PdNiGeSi (P21/m, #11), (010) slab, 3.4 Å slab
functional: LDA
average DOS within approximately ±0.2 eV of the Fermi level: 0.470 states/eV per atom

ZrTiC2 (Pmmn), (010) surface, 4.5 Å film
functional: PBEsol
remark: doubtful
average DOS within approximately ±0.2 eV of the Fermi level: 0.151 states/eV per atom

SbNbS4 (P2/m, #10)
functional: PBE+D3(BJ)
average DOS within approximately ±0.2 eV of the Fermi level: 0.197 states/eV per atom
arithmetic mean of the Voigt and Reuss shear moduli: 29.00 GPa
isotropic Young's modulus in the Voigt–Reuss–Hill (VRH) scheme: 69.85 GPa

ZrN (P63/mmc), (10-10) surface, 5.5 Å film
functional: PBE
average DOS within approximately ±0.2 eV of the Fermi level: 0.425 states/eV per atom

Ce2NiSi3 (P-6m2, #187), (11-20) slab, 8.1 Å slab
functional: PBEsol
average DOS within approximately ±0.2 eV of the Fermi level: 1.526 states/eV per atom

MnPtSb (F-43m, #216), (110) slab, 11.0 Å slab
functional: BLYP
average DOS within approximately ±0.2 eV of the Fermi level: 0.377 states/eV per atom
spin polarization near E_F: 56.95 %
maximum atom-resolved spin moment: 3.895 μ_B

Ti3CN2 (Immm, #71)
functional: WC
average DOS within approximately ±0.2 eV of the Fermi level: 0.353 states/eV per atom

TiN (P63/mmc, #194), (10-10) slab, 10.1 Å slab
functional: PBE
average DOS within approximately ±0.2 eV of the Fermi level: 0.417 states/eV per atom

TiGeSi, film, in (010) orientation,, thickness ≈ 9 Å, indices referred to the ordered cell, C substituted for the outermost Ge
functional: PBEsol
average DOS within approximately ±0.2 eV of the Fermi level: 0.481 states/eV per atom

Co2Al (P-3m1, #164)
functional: LDA
average DOS within approximately ±0.2 eV of the Fermi level: 1.078 states/eV per atom
spin polarization near E_F: -53.11 %
maximum atom-resolved spin moment: 1.711 μ_B

K (Im-3m, #229)
functional: LDA
average DOS within approximately ±0.2 eV of the Fermi level: 0.663 states/eV per atom
average Fermi velocity: 8.673 10⁵ m/s

Cs, film, in (110) orientation,, ca. 8 Å thick, outermost cesium exchanged for rubidium
functional: PBEsol
average DOS within approximately ±0.2 eV of the Fermi level: 1.157 states/eV per atom

CoCu4, film, in (100) orientation,, parent-cubic {211} orientation, with a thickness of about 7 Å
functional: r²SCAN
average DOS within approximately ±0.2 eV of the Fermi level: 0.460 states/eV per atom
spin polarization near E_F: -28.83 %
maximum atom-resolved spin moment: 1.945 μ_B

Hf3ZrCN (Amm2, #38), (010) slab, 11.3 Å slab
functional: PBEsol
average DOS within approximately ±0.2 eV of the Fermi level: 0.725 states/eV per atom

HfTaN2 (P-6m2, #187), (11-20) slab, 9.0 Å slab
functional: PBE
average DOS within approximately ±0.2 eV of the Fermi level: 0.465 states/eV per atom

V2CO (R-3m, #166), (11-20) slab, 8.8 Å slab
functional: PBEsol
average DOS within approximately ±0.2 eV of the Fermi level: 0.653 states/eV per atom

Ta2Nb2C3 (R3m, #160), (11-20) slab, 6.2 Å slab
functional: PBE
average DOS within approximately ±0.2 eV of the Fermi level: 0.697 states/eV per atom

MnP-type IrSi (Pnma), (001) surface, 9.4 Å film
functional: PBEsol
average DOS within approximately ±0.2 eV of the Fermi level: 0.517 states/eV per atom

α-Ti
functional: PBEsol
average DOS within approximately ±0.2 eV of the Fermi level: 1.122 states/eV per atom
average Fermi velocity: 2.662 10⁵ m/s

CoNiAl2 (Pmc21, #26)
functional: revPBE
average DOS within approximately ±0.2 eV of the Fermi level: 0.660 states/eV per atom

SnC (P3m1, #156), (11-20) slab, 7.1 Å slab
functional: LDA
average DOS within approximately ±0.2 eV of the Fermi level: 0.162 states/eV per atom

ZrTiSe2Te2 (Pm, #6)
functional: optB88-vdW
average DOS within approximately ±0.2 eV of the Fermi level: 0.317 states/eV per atom

PtPdGeSi (P21/m, #11)
functional: PBE
average DOS within approximately ±0.2 eV of the Fermi level: 0.286 states/eV per atom

TaN (P-6m2), (11-20) surface, 7.3 Å film
functional: PBE
average DOS within approximately ±0.2 eV of the Fermi level: 0.549 states/eV per atom

YCI (C2/m), sheet, 1 layer
functional: LDA
average DOS within approximately ±0.2 eV of the Fermi level: 0.257 states/eV per atom

Ni2AuBi (Fm-3m, #225), (110) slab, 8.9 Å slab
functional: PBEsol
average DOS within approximately ±0.2 eV of the Fermi level: 0.796 states/eV per atom

NiGa2S4 (P-3m1, #164)
functional: vdW-DF-cx
remark: doubtful: the smearing may have much effect on the result
average DOS within approximately ±0.2 eV of the Fermi level: 0.493 states/eV per atom
spin polarization near E_F: -23.73 %
maximum atom-resolved spin moment: 0.955 μ_B

MoGeSi (Pmn21, #31), (100) slab, 3.4 Å slab
functional: LDA
average DOS within approximately ±0.2 eV of the Fermi level: 0.585 states/eV per atom

CuZn, film, in (110) orientation,, ca. 8 Å thick, outermost copper exchanged for silver
functional: PBE
average DOS within approximately ±0.2 eV of the Fermi level: 0.374 states/eV per atom

ZrTiSi4 (Amm2), (010) surface, 3.6 Å film
functional: RPBE
average DOS within approximately ±0.2 eV of the Fermi level: 0.921 states/eV per atom

Ni3Al4 (C2/m, #12), (110) slab, 7.2 Å slab
functional: PBEsol
average DOS within approximately ±0.2 eV of the Fermi level: 0.481 states/eV per atom

Ni2B (I4/mcm, #140), (101) slab, 6.5 Å slab
functional: PBE
average DOS within approximately ±0.2 eV of the Fermi level: 0.669 states/eV per atom